bare Co(0001), C atom (bonded to H, O and C, and to Co of the surface) of intact adsorbed MeCHO, coverage 1.19 per nm² by r²SCAN ΔSCF on r²SCAN+rVV10 geometries (remark: not checked against measurements) → core-level C 1s binding-energy shift (relative to C bonded to H, O and C in gaseous MeCHO, after adding the adsorbate-free surface's work function) -4.35 eV, initial-state part of the C 1s shift (relative to C bonded to H, O and C in gaseous MeCHO, after adding the adsorbate-free surface's work function) 0.46 eV, final-state (screening) part of the C 1s shift (relative to C bonded to H, O and C in gaseous MeCHO, after adding the adsorbate-free surface's work function) -4.81 eV
amorphous SiO2 with 4.1 Si-CH3 per nm², C atom (in a molecule with no bond to the surface; bonded to H and 2 N; C-N 1.32 to 1.34 Å) of intact adsorbed 1,2,4-triazole, coverage 0.69 per nm² by PBEsol ΔSCF on r²SCAN+rVV10 geometries (remark: not checked against measurements; one small patch, and a learned potential made the glass) → core-level C 1s binding-energy shift (relative to C bonded to H and 2 N in gaseous triazole, 1.32 and 1.34 Å from its heavy neighbours) -1.81 eV
pristine (0001) facet of β-phase Si3N4, C atom (in CH3; bonded to 3 H, and to Si of the surface) of reacted CH4 (split into CH3 (on Si) and H (on N)), at a coverage of 0.67/nm² by HSE06 ΔSCF on r²SCAN+rVV10 geometries (remark: not checked against measurements; the surface is metastable, as it has a lower form; other products may be lower) → C 1s CLS relative to C coordinated to 4 H in an isolated CH4 molecule -1.76 eV
(2×1)-reconstructed Si(100) surface with each dimer atom capped by one F, C atom (in C5H13AlO; bonded to H, O and 2 C) of reacted AlMe2(OiPr) (turned into C5H13AlFO (with F from the slab, on Si)), at a coverage of 0.85/nm² by HSE06 ΔSCF on r²SCAN+rVV10 geometries (remark: not checked against measurements; other products may be lower; less sure, as electrons probably drifted into a level that the hole pulls down) → chemical shift of the C 1s binding energy against C with H, O and 2 C neighbours in a free dimethylaluminium isopropoxide (DMAI) molecule 1.02 eV